We ran a learned potential (on structures that it relaxed and DFT didn't) on orthorhombic Pb2BiVO6 in Cmc21 (ion: O, by: vacancy, directions: 1) and found that its migration barrier for O by vacancies along the easiest path, by a learned potential is 0.43 eV.

When Sr2Bi2O7 in Fd-3m is calculated with BEEF-vdW (remark: the magnetic order is undecided), the magnetic moment is 0.03 μB per atom.

We ran BEEF-vdW on cubic Mg4Ni3Pt9 in Pm-3m and found that its density is 13.80 g/cm³, its energy above competing phases is 65 meV/atom and its states at Fermi level is 0.87 per eV per atom.

We ran r2SCAN+rVV10 on tetragonal CdAl2SiAs4 in P-42m and found that its magnetic moment is 0.00 μB per atom.

We ran r²SCAN on Zr4Ta4N11 in C2/m and found that its formation energy is -1.53 eV per atom.

When monoclinic silver(II) sulphate in P21/m is calculated with r²SCAN, the bulk modulus is 40 GPa.

We ran r²SCAN on triclinic Sr15SnW8O40 in P1 and found that its calculated band gap is 2.77 eV.

When rhombohedral CuZr2(AsO4)3 in R-3c is calculated with r²SCAN, the shear modulus is 19 GPa and the Young's modulus is 53 GPa.

When tetragonal YCu16In8B7Se32 in P-4 is calculated with r2SCANh, the density is 5.68 g/cm³ and the energy above competing phases is 51 meV/atom.

We ran r²SCAN on a H interstitial defect in monoclinic NiPt3Si4 in Pm (remark: in a cell of 16 atoms) and found that its binding energy of one added H atom is -1.28 eV and its volume that one added H atom takes up is 4.3 Å³.

We ran HSE on MgCd7Te8 in F-43m and found that its complexity factor of the holes in HSE06 is 1.9, its hole mass in HSE06, in the lightest direction is 0.56 mₑ, its hole mass in HSE06, in the heaviest direction is 0.56 mₑ, its least vertical distance from the holes' band to the next, near its edge, in HSE06 is 0.00 eV, its assured complexity factor of the holes in HSE06 is 1.9 and its assured density-of-states mass of the holes in HSE06 is 0.86 mₑ.

When orthorhombic V4TcRu in Cmmm is calculated with r²SCAN, the formation energy is -0.40 eV per atom.